Simulation summary

Al/Ru-terminated RuAl(110) with adsorbed CH3CCHC(CH3)O was studied in r2SCAN+rVV10//rev-vdW-DF2 (remark: the same calculation in rev-vdW-DF2 missed its lab check; the slab's lower magnetic state isn't used), where its energy of formation from CH4(g), H2O(g) and H2(g) equals 3.99 eV. Within HSE06 on r2SCAN geometries, an O atom (bonded to 1 In, 2 Ga and 1 Zn; 3.36 Å from the defect) at an O vacancy holding one H (charge -1; as H on metal; the missing O was bonded to 1 In and 2 Zn; nearest metals Zn at 1.7 Å, Zn at 1.9 Å, In at 2.3 Å, Ga at 3.3 Å and Ga at 3.7 Å) in amorphous In-Ga-Zn oxide (In:Ga:Zn = 1:2:1) (remark: such values missed their lab check; a learned potential made the glass; metals trap two of the electrons, and in HSE06 such forms are almost never as stable as charge +1) is found to have a ¹⁷O NMR quadrupolar coupling parameter C_Q of 2.32 MHz. Within DFT (r2SCAN), an O atom (bonded to 2 In and 1 Ga; 2.61 Å from the defect) at an O vacancy (charge 0; the missing O was bonded to 1 In and 2 Ga; nearest metals Ga at 1.5 Å, In at 1.6 Å, Ga at 2.6 Å, Ga at 3.3 Å and In at 3.4 Å) in amorphous In-Ga oxide (In:Ga = 1:1) (remark: such values missed their lab check; a learned potential made the glass) is found to have a ¹⁷O NMR quadrupolar coupling parameter C_Q of 4.54 MHz and a η (EFG) of 0.60. Within r2SCAN+rVV10//rev-vdW-DF2, SiH3 adsorbed on Co/Si-terminated CoSi(100) precovered with 1.3 iPr-amd per nm² (1.56 nm² cell, iPr-amd: N,N'-diisopropylacetamidinate) (remark: the same calculation in rev-vdW-DF2 missed its lab check on clean surfaces; the slab's lower magnetic state isn't used) is found to have an energy of formation from SiH4(g) and H2(g) of -1.59 eV. the reaction RuCp(CO)* → Ru(CO)* + (Cp)* on Ru(10-15) was studied in harmonic transition-state theory on RPBE//rev-vdW-DF2 (remark: an adsorbate's ring lies on the surface, and has nearly left its metal), where its 200 °C forward rate constant, log10(k/s⁻¹) equals 4.5, its 300 °C forward rate constant, log10(k/s⁻¹) equals 6.0 and its 400 °C forward rate constant, log10(k/s⁻¹) equals 7.1. An In atom (neighbours O at 2.10, 2.11, 2.15, 2.29 and 2.42 Å; H at 1.90 Å; nearest metal In at 3.15 Å; 1.9 Å from the defect) at an O vacancy holding two H (charge 0; as two H on metals; the missing O was bonded to 2 In and 2 Zn; nearest metals In at 2.2 Å, In at 2.2 Å, Zn at 2.4 Å, Zn at 3.1 Å and Zn at 3.1 Å) in amorphous In-Ga-Zn-O (In:Ga:Zn = 2:1:3) was studied in DFT (r2SCAN) (remark: such values missed their lab check, which had only other elements; a learned potential made the glass; the sign means little, as η is near 1), where its C_Q(¹¹⁵In) equals -138 MHz and its η (EFG) equals 0.99. A H_i-Ti_Al pair in aluminium nitride (net spin 1 μB at charge +1 and 0 μB at charge 0, in a metastable form at charge 0) was studied in hybrid DFT (HSE06) (remark: one charge is never the lowest (negative U); a lower electronic state was found; such energies were too low in their lab check), where its vertical optical transition energy for electron ionization at q = 0 equals 1.66 eV and its classical (Franck-Condon) emission energy for radiative hole capture at charge 0 equals 3.93 eV. the homogeneous gas reaction SiHCl3 + SiHCl → SiHCl2SiHCl2 (bond insertion) was studied in ωB97X-D3(BJ), where its length of the first reactant's silicon–chlorine bond undergoing reaction equals 2.03 Å, its Si-Cl Mayer BO (reacting bond, reactant 1) equals 1.22 and its net charge on the Si atom in reactant 1 by Hirshfeld partitioning equals 0.35 e. the reaction WCp2* → W(Cp)* + (Cp)* on W(110) was studied in harmonic transition-state theory on r2SCAN+rVV10//rev-vdW-DF2 (remark: the same calculation in rev-vdW-DF2 missed its lab check on barriers; an adsorbate's ring lies on the surface, and has nearly left its metal), where its 200 °C forward rate constant, log10(k/s⁻¹) equals 1.9, its 300 °C forward rate constant, log10(k/s⁻¹) equals 3.9 and its 400 °C forward rate constant, log10(k/s⁻¹) equals 5.3. Within optB88-vdW//rev-vdW-DF2, CHCCHCH2CHC(ads) → CCHCH2CHC(ads) + CH(ads) on Pt(111) (remark: the same calculation in rev-vdW-DF2 missed its lab check; the saddle has no imaginary mode on a rigid slab) is found to have a forward activation barrier from the adsorbed reactant of 1.03 eV. Within r2SCAN+rVV10, a shorted capacitor of polar (Pca21) ZrO2 (001) between Ti-ended TiN(111) electrodes (8 cation planes thick, rock-salt TiN strained to fit the film, abrupt single-domain model, polarization counted from cubic fluorite, with 1/2 O added and 1/2 H added for each outermost cation at its top interface, polarized toward the top interface) (remark: not checked against measurements) is found to have a zero-field Pz of the mid-film structure (cubic fluorite reference) of 51.1 μC cm⁻², a D (mid-film) of 50.6 μC cm⁻², a through-thickness strain in the middle of the film relative to bulk strained to the same in-plane lattice of -0.1 % and a mean out-of-plane polar shift between the cation and anion sublattices in the bulk of 0.29 Å. Within r2SCAN+rVV10, the reaction Br* + H* → HBr(g) (recombinative desorption) at two top atoms that face each other across a trough (Ge-Br and Ge-H) on otherwise H-passivated Ge(110) surface (1.36 nm² cell) (remark: not checked against measurements) is found to have a reaction energy including product desorption of 2.56 eV, a reaction energy ΔE before by-product desorption, products adsorbed of 2.26 eV and a desorption energy of the gas-phase product of 0.30 eV.